Computed values

Compound, Symmetry, Case, Functional, Remark, Result
Hg5S3Se2, R3m, -, MACE-MPA-0 (machine-learned potential), -, volume 29 Å³ per atom
Ruddlesden-Popper Sr3Fe2O6, -, (110) in-plane biaxial strain of -1.2%, DFT (PBE), doubtful, density of states within about 0.4 eV of the Fermi level 0.343 states/eV per atom; spin polarisation near the Fermi level -56.33 %
orthorhombic Pb3TiZr2O9, Cmmm, at 3 GPa, PET-OMAD-S (machine-learned potential), -, volume 13 Å³ per atom
cubic Ta4GaTe4Se4, F-43m, -, DFT (r2SCAN), -, energy of formation -0.7 eV per atom
tetragonal BaSrTi2O6, P4/mmm, -, DFT (PBE), -, mean electron mass 0.54 electron masses
rock-salt HfC, -, uniaxial strain ε = +2% along [001], DFT (PBEsol), -, volume 12 Å³ per atom
TaNbN2, P-6m2, -, MACE-MPA-0 (machine-learned potential), -, shear modulus (Hill average) 174.5 GPa; Young's modulus (Hill average) 457.5 GPa; elastic constant C11 672.0 GPa; elastic constant C12 279.0 GPa; elastic constant C13 233.7 GPa; elastic constant C33 801.3 GPa
tetrataenite (NiFe), -, +3.6% [110]/[001] shear strain, DFT (PBEsol), -, mean distance to the nearest neighbour 2.438 Å; shortest distance from Ni to its first shell of neighbours 2.438 Å; longest distance from Ni to its first shell of neighbours 2.528 Å
hexagonal Nb2RuCo3, P63/mmc, -, PET-OMat-S (machine-learned potential), -, shear modulus (Hill average) 86.49 GPa; Young's modulus (Hill average) 229.3 GPa; elastic constant C11 360.1 GPa; elastic constant C12 137.7 GPa; elastic constant C13 163.4 GPa; elastic constant C33 319.1 GPa
hexagonal TiCu, P-6m2, -, revTPSS, -, calculated band gap 0.0 eV
monoclinic HfSSe, P21/m, uniaxial strain ε = +1.6% along [001], PBE+D3(BJ), -, "energy relative to the unstrained cell 2.130 meV/atom; uniaxial stress, positive in tension 1.911 GPa"
tetragonal PbCuSe2, P4/mmm, -, DFT (PBEsol), -, volume 22 Å³ per atom
monoclinic NiAuSn6Bi2, C2, "(010) biaxial strain, ε_∥ = -2.25%, ε_⊥ = 0", DFT (PBEsol), -, mean distance to the nearest neighbour 2.707 Å; shortest distance from Ni to its first shell of neighbours 2.633 Å; longest distance from Ni to its first shell of neighbours 2.746 Å
HfTi3O8, Cm, -1.5% biaxial strain in the (001) plane, GFN1-xTB (tight binding), -, mean electron mass 2.00 electron masses
tetragonal TiTaRu2, P4/mmm, (110) in-plane biaxial strain of -1%, PET-MAD-S 1.6 (machine-learned potential), -, "energy relative to the unstrained cell 3.000 meV/atom; mean in-plane stress, positive in tension -3.146 GPa"
orthorhombic ScNbH2, Pmmm, uniaxial strain ε = +0.8% along [100], RPBE, -, density of states within about 0.2 eV of the Fermi level 0.463 states/eV per atom
trigonal ZrSnSe3Te, P3m1, -, PBE+D3(BJ), -, density 6.097 g/cm³; mean distance to the nearest neighbour 2.740 Å; lattice constant a 3.823 Å; lattice constant c 12.36 Å; mean distance from the Zr site to its 6 nearest neighbours 2.794 Å
monoclinic Mn3FeP4, Pm, -, DFT (PBEsol), -, calculated band gap 0.0 eV
Pt3PdSi2, Amm2, +2% biaxial strain in the (010) plane, DFT (r2SCAN), -, volume 15 Å³ per atom
CoPdNi2Si8, Cm, +1.6% biaxial strain in the (010) plane, DFT (PBEsol), -, calculated band gap 0.0 eV
rhombohedral Ta2Nb4Mn6Ni, R-3m, -, DFT (PBE), -, largest spin moment on one atom 0.000 μB
tetragonal Ge4Se3Te, P4mm, -, DFT (r2SCAN), -, calculated band gap 0.4 eV
Fe3Co2Ni, Cmmm, -, PET-OMat-S (machine-learned potential), -, lowest optical phonon at the zone centre (negative if imaginary) 106.9 cm⁻¹
orthorhombic FeCoB2, Amm2, -, PET-OMat-S (machine-learned potential), -, volume 8 Å³ per atom